DFT results

Cs2Li2NpTe4 [C2/m, monoclinic]
functional: HSE06 hybrid DFT
calculated Eg^dir: 1.48 eV